First-principles data

formula & symmetry & functional & result \\
\hline
orthorhombic MgGeAsP & I2$_1$2$_1$2$_1$ & PBEsol+D3(BJ) & m$_h$* (harmonic average over directions) 0.218 m0; Hill-averaged shear modulus G$_H$ 26.53 GPa; Young's modulus (Voigt–Reuss–Hill average) 70.28 GPa; highest Γ-point phonon frequency of the simulation cell 381.2 cm-1; Poisson's ratio ν$_H$ in the Hill approximation 0.324; longitudinal sound velocity v$_l$ (polycrystalline) 5.240 km s⁻¹ \\
tetragonal Sr$_4$MgO$_5$ & I4/mmm & MGGAC & m$_h$* (harmonic average over directions) 1.151 m0 \\